Calculated properties

V2Ru3Zn (space group P4/mmm), (100) surface, ending in half a plane of V2Zn over 3 Ru; r²SCAN; tensile surface stress averaged over directions 1.6 N/m
TiIr (space group Pm-3m), (111) surface, ending in half a plane of Ir over Ti; r²SCAN; tensile surface stress averaged over directions 1.7 N/m
C14H16CuN6S2 (space group Cmc21, No. 36), (110) face, terminated by H over H (out of H2S), C, 2 H, N, HS (out of H2S) and 2 C; r2SCAN+rVV10; tensile surface stress averaged over directions -0.1 N/m
InN3Sc4 (space group P63/mmc, No. 194), (10-10) face, terminated by In (out of Sc2InN2) over 2 Sc (out of Sc4N2), 2 N (out of Sc2InN2), Sc2In (out of Sc2InN2), Sc2N2 (out of Sc4N2), Sc2N2 (out of Sc2InN2) and Sc2InN2; r²SCAN; tensile surface stress averaged over directions 2.8 N/m
La3Se4 (space group I-43d, No. 220), (100) face, terminated by a half-occupied layer of La over 2 Se; r2SCAN+rVV10; tensile surface stress averaged over directions 0.7 N/m
NdCu4Al8 (space group I4/mmm), (110) surface, ending in half a plane of NdCu2 over 2 Al; r²SCAN; tensile surface stress averaged over directions 1.3 N/m
CsO2PS (space group P-1, No. 2), (010) face, terminated by S over Cs; r2SCAN+rVV10; tensile surface stress averaged over directions 0.2 N/m
B27-titanium monoboride, (001) face, terminated by B over Ti; r²SCAN; tensile surface stress averaged over directions 1.5 N/m
GaPdYb (space group Pnma, No. 62), (101) face, terminated by PdGa over Ga; r²SCAN; tensile surface stress averaged over directions 0.7 N/m
Be13Gd (space group Fm-3c, No. 226), (111) face, terminated by a half-occupied layer of Be over a half-occupied layer of Be, a half-occupied layer of Be and 3 Be; r²SCAN; tensile surface stress averaged over directions 0.9 N/m
Ag2Al7Ca2La (space group R-3m, No. 166), (0001) face, terminated by a half-occupied layer of Al over Ca; r²SCAN; tensile surface stress averaged over directions 1.4 N/m
S8SnV4 (space group F-43m, No. 216), (210) face, terminated by S over S (out of 3 S), V, 2 S (out of 3 S), V and Sn; r²SCAN; tensile surface stress averaged over directions 0.7 N/m
8H-carborundum, (10-10) face, terminated by SiC (out of Si3C3) over Si2C2 (out of Si3C3) and Si2C2; r²SCAN; tensile surface stress averaged over directions -1.1 N/m
γ2-Al8Cr5, (11-20) face, terminated by Al over Cr2Al3; r²SCAN; tensile surface stress averaged over directions 1.0 N/m
Cl2La3Si3 (space group C2/m, No. 12), (100) face, terminated by Cl over Cl; r2SCAN+rVV10; tensile surface stress averaged over directions 0.3 N/m
AsCaO3 (space group P-1, No. 2), (100) face, terminated by 2 O over O; r²SCAN; tensile surface stress averaged over directions 0.8 N/m